First-principles data

When the surface step with line direction [11̄0] on the (110) plane of RuAl (space group Pm3̄m) (vicinal (3 3 1̄), terrace width = 8.9 Å, step height = 1 layer, unreconstructed, minimum-energy edge termination (PBEsol, midpoint μ), CN_min = 7 (Al), Al excess vs bulk + terraces = 0.5 atoms/period) is calculated with r2SCAN+rVV10 on rescaled PBEsol geometries (remark: this method missed its lab check; not converged with the slab's thickness or the k-mesh), the E_step per period (μ halfway between the pure-element limits) is 210 meV, the step line energy at the midpoint of the chemical potential range bounded by the pure elements is 49.9 meV/Å, the step formation energy per period in the Ru-rich limit (μ_Ru of pure Ru) is 560 meV and the step formation energy per period in the Al-rich limit (μ_Al of pure Al) is -140 meV.
When B-steps, running along a close-packed direction with triangular microfacets, on the (111) surface of NiSi₂ (fluorite structure, unreconstructed, terrace ending in a whole Si-Ni-Si layer, one layer high, from the vicinal (221) surface with terraces 11.0 Å wide, third lowest-energy edge termination in PBEsol at midway chemical potentials, whose least coordinated atom is Si with 4 neighbours, with 1 more Si atom per period than the crystal and its terraces would have) is calculated with r2SCAN+rVV10 on rescaled PBEsol geometries (remark: this method missed its lab check), the E_step per period (μ halfway between the pure-element limits) is 1008 meV, the step line energy at the midpoint of the chemical potential range bounded by the pure elements is 265.3 meV/Å, the step formation energy per period in the Ni-rich limit (μ_Ni of pure Ni) is 1280 meV and the step formation energy per period in the Si-rich limit (μ_Si of pure Si) is 737 meV.